Simulation summary

r²SCAN, for the best-conducting or the mean polarisation gives RaNbO3 (P6_3/mmc) an energy of the lowest plasmon for the best-conducting or the mean polarisation of 1.91 eV.
r²SCAN, for the best-conducting or the mean polarisation predicts that PtAuGa4 (P4/mmm) (remark: above a zero of ε1 at 2.62 eV that is too damped to count) has an energy of the lowest plasmon for the best-conducting or the mean polarisation of 14.90 eV.
r²SCAN, for the best-conducting or the mean polarisation predicts that VRuRh6Ir (Fmm2) has an energy of the lowest plasmon for the best-conducting or the mean polarisation of 9.45 eV.
r²SCAN, for the best-conducting or the mean polarisation predicts that WAlC2 (P63/mmc) (remark: above a zero of ε1 at 1.54 eV that is too damped to count) has an energy of the lowest plasmon for the best-conducting or the mean polarisation of 23.53 eV.
r²SCAN, for the best-conducting or the mean polarisation gives Cu5CoGa2S8 (I-4m2) (wavelength: 555, thickness: 200) (remark: above a zero of ε1 at 1.51 eV that is too damped to count) an energy of the lowest plasmon for the best-conducting or the mean polarisation of 18.90 eV.
PBEsol, for the best-conducting or the mean polarisation predicts that Li16Cu32GaGe3Si12 (Im-3m) (wavelength: 633, thickness: 10) has an energy of the lowest plasmon for the best-conducting or the mean polarisation of 2.02 eV.
r²SCAN+rVV10, for the best-conducting or the mean polarisation gives InSnSb9 (R3m) (remark: above a zero of ε1 at 0.14 eV that is too damped to count) an energy of the lowest plasmon for the best-conducting or the mean polarisation of 14.80 eV.
r²SCAN, for the best-conducting or the mean polarisation gives Na5Ba2Te2 (P4/nmm) (wavelength: 800, thickness: 10) an energy of the lowest plasmon for the best-conducting or the mean polarisation of 2.18 eV.
r²SCAN, for the best-conducting or the mean polarisation predicts that Ca3Sc2S5 (C2/m) has an energy of the lowest plasmon for the best-conducting or the mean polarisation of 1.83 eV.
r²SCAN+rVV10, for the best-conducting or the mean polarisation predicts that In2SnTa2O6 (Cmcm) has an energy of the lowest plasmon for the best-conducting or the mean polarisation of 3.93 eV.
r²SCAN, for the best-conducting or the mean polarisation predicts that Mg3WON3 (Pm-3m) has an energy of the lowest plasmon for the best-conducting or the mean polarisation of 1.85 eV.
r²SCAN, for the best-conducting or the mean polarisation gives NbMo2Al (P4_122) (remark: above a zero of ε1 at 0.45 eV that is too damped to count) an energy of the lowest plasmon for the best-conducting or the mean polarisation of 20.72 eV.